| compound | space group | system | method | remark | result |
|---|---|---|---|---|---|
| wurtzite AlN | P63mc | Ca on Al's site next to a vacancy of N, charge 0, atom: Ca with 4 N at 2.20 to 2.89 Å, part of the defect | HSE06 ΔSCF on r2SCAN geometries | such values missed their lab check, which had only other elements | Ca 2p XPS chemical shift vs. Ca on the Al site (q = -1) 1.03 eV |
| monoclinic ZrO2 | P21/c | Ca on Zr's site next to Si on Zr's site, charge -2, atom: Ca with 7 O at 2.20 to 2.43 Å, part of the defect | r2SCAN ΔSCF | such values missed their lab check, which had only other elements | Ca 2p XPS chemical shift vs. Ca on the Zr site (q = -2) 0.49 eV; initial-state contribution to the Ca 2p core-level shift relative to substitutional Ca on the Zr site in charge state -2 0.48 eV; final-state relaxation contribution to the Ca 2p BE shift (reference: Ca on the Zr sublattice at charge -2) 0.01 eV |
| rhombohedral lanthanum aluminum oxide | No. 167 | complex formed by F at the O position and Ca at the La position, charge 0, atom: Ca with 1 F at 2.51 Å, 11 O at 2.52 to 2.87 Å and 2 Al at 3.15 Å, part of the defect | PBEsol ΔSCF on r2SCAN geometries | such values missed their lab check, which had only other elements | Ca 2p XPS chemical shift vs. Ca on the La site (q = -1) 0.26 eV |